We ran r2SCAN+rVV10 on MgCp2 adsorbed on bare W(110) (coverage 0.88 per nm², intact) (remark: partly dissociated, with a bond stretched by over 18%) and found that its distortion energy of the surface on adsorption is 0.78 eV, its molecular deformation energy on adsorption is 6.38 eV, its interaction term of the adsorption energy, with adsorbate and surface in their deformed geometries is -10.16 eV and its E_ads,nl (nonlocal dispersion part of the adsorption energy) is -1.10 eV.

When a Cl atom (bonded to Al) of intact adsorbed AlMeCl2 on bare Ir(111) surface (coverage 0.98 per nm²) is calculated with RPBE ΔSCF on r2SCAN+rVV10 geometries (remark: not checked against measurements), the core-level Cl 2p3/2 binding-energy shift (relative to Cl bonded to Al in gaseous AlMeCl2, after adding the adsorbate-free surface's work function) is -2.13 eV.

When a Hf atom (bonded to 4 Br, and to 2 O of the surface) of intact adsorbed HfBr4 on (101)-oriented α-cristobalite SiO2 with a single-silanol surface concentration of 4.9 × 10¹⁴ cm⁻² (coverage 0.61 per nm²) is calculated with r2SCAN ΔSCF on r2SCAN+rVV10 geometries (remark: its lab check passed, but had no case like this; its calibration, in a metal, may not carry over; less sure for a transition metal in a compound), the binding energy Eb of the hafnium 4f7/2 level with respect to the vacuum level of the surface without adsorbates (calibrated to one measured line) is 23.12 eV.

When layered perovskite Sr2TiO4 (Ruddlesden-Popper type) with Ca occupying 4 of the Sr sites in every 4 formula units (lowest arrangement found, stress-free, space group P-421m, the ideal Ruddlesden-Popper cell's axes a ≤ b) is calculated with LDA (remark: not checked against measurements), the unit cell parameter a is 3.827 Å, the unit-cell edge length b is 3.827 Å, the length of lattice vector c is 11.896 Å, the volume per f.u. is 87.12 Å^3 and the average bond angle at the anions bridging octahedra is 173.0 degrees.

We ran a collision-limit estimate on r2SCAN-D4//PBE0-D3(BJ) with Lindemann falloff on the gas-phase reaction NbBr4 → NbBr3 + Br (remark: not checked against measurements) and found that its upper-limit log10 k (k in s⁻¹) at 300 °C with 100 Pa of N2 as bath gas is -15.5.

When a substitutional titanium dopant in hexagonal Zr [P63/mmc, no. 194] is calculated with r2SCAN, the Ti magnetic moment is 0.0 Bohr magnetons, the relaxation volume is -6.2 Å^3 and the shortest Ti-Zr interatomic distance is 3.13 Å.

We ran HSE06 on an O vacancy near the interface of amorphous Al2O3 on amorphous InGaZn4O7 (0.2 Å into the amorphous Al2O3 from interface 1, total charge 0, reaction: the O vacancy + H2 → 2 H on its cations) (remark: one path at one site in one model; not checked against measurements) and found that its initial-state energy relative to the isolated neutral site and gas-phase H2 is 0.90 eV, its transition-state energy relative to the isolated neutral site and gas-phase H2 is 1.52 eV and its final-state energy on the reaction path, measured from the unreacted neutral site and isolated H2 is 0.06 eV.

When an isolated 3.11 nm thick (111) slab of cubic NiSi2 [Fm-3m, no. 225] (30 atomic layers, both faces Si-terminated and cut 0.78 Å above the next Ni layer, 300 K, current along [1-21]) is calculated with r2SCAN (remark: not checked against measurements), the ballistic Landauer conductance per width is 18.6 G₀/nm, the ballistic conductance normalised to cross-sectional area is 0.463 ×10¹⁵ S/m², the ratio of ballistic conductance per cross-sectional area to that of the bulk is 0.810 and the (σ/τ)/(σ/τ)_bulk at equal constant τ is 0.686.

When O vacancy in the vicinity of the a-InGaZn4O7/a-HfO2 interface (6.6 Å into the amorphous InGaZn4O7 from interface 2, total charge +1, reaction: H in the O vacancy → the vacancy + H on a nearby anion) is calculated with HISS (remark: one path at one site in one model; an end point may not be fully relaxed; the path dips below its start; not checked against measurements), the activation barrier in the forward direction is 1.39 eV.

When the reaction Co(CH3NC(CH3)NCH2)(Me-amd)* → Co(Me-amd)* + CH3NC(CH3)NCH2* on Al/Co-terminated CoAl(110) (Me-amd: N,N'-dimethylacetamidinate) is calculated with rev-vdW-DF2 (remark: this method puts whole depositions too far uphill), the ΔEr (each adsorbed species calculated separately) is -0.23 eV.

We ran PW6B95-D3(BJ) on a saddle from the learned potential OrbMol-v2 on the gas-phase protolysis Ir(C2H4)2Cp + HCl → Ir(C2H4)2Cl + CpH (remark: not checked against measurements; DFT didn't confirm this saddle) and found that its Eel(TS) − ΣE_el(isolated reactants) for the singlet path is 100.1 kJ mol⁻¹.

When the decomposition of surface-bound NH3 to surface-bound NH2 and H on Ru(10-15) with 5.9 coadsorbed C2H5 per nm² (1.35 nm² cell) is calculated with harmonic transition-state theory on optB88-vdW//rev-vdW-DF2 (remark: the same calculation in rev-vdW-DF2 missed its lab check on clean surfaces' barriers; the layer has a lower arrangement that the search missed; the layer rearranges into a higher form than its reference, and a lower one may exist; the search may have missed a lower arrangement of the layer; any barrier to entering the layer is left out), the log10 of the probability of reaction per impinging gas molecule at 300 °C, provided the layer does not block it is -4.2.

When near-interface O vacancy in HfO2/Ge(001) (5.8 Å into the amorphous HfO2 from interface 2, the lower (001) face of Ge against HfO2, at a site bonded to 4 Hf, Fermi level at the VBM of Ge, against O2 molecules) is calculated with HISS (remark: one site in one model; includes a wider rearrangement of the stack; not converged with the cell's size; an unsure charge correction; a lower structure may be missing; not checked against measurements), the E_f (q = +2) is 0.18 eV.

When Si-terminated C11b MoSi2(001) with a flat, clean surface (cut with its top layer 1.33 Å above the next (Si) layer, primitive surface cell) is calculated with r2SCAN, the change in the topmost interlayer distance, relative to its unrelaxed value is -2.1 %.

We ran r2SCAN+rVV10 on single Ti atom on suspended pristine graphene, 6% biaxial tension applied (where it lands, in a periodic sheet of 72 atoms) and found that its E_vac − EF on the atom's side is 3.45 eV.

We ran r2SCAN on HSE06 geometries on interstitial Ti in wurtzite GaN [P63mc] (charge +3, spin 1/2, about Cs symmetry, nucleus: Ga with 4 N at 1.84 to 2.04 Å and 1 Ti at 2.51 Å, 2.51 Å from the atom with the most spin, mean of 2 alike) (remark: the isotropic part lacks core polarization; in a test radical the isotropic part was over 25% off the all-electron value) and found that its ⁶⁹Ga isotropic hyperfine coupling is -14.3 MHz and its ⁶⁹Ga anisotropic hyperfine parameter b (A∥ = a + 2b) is 1.48 MHz.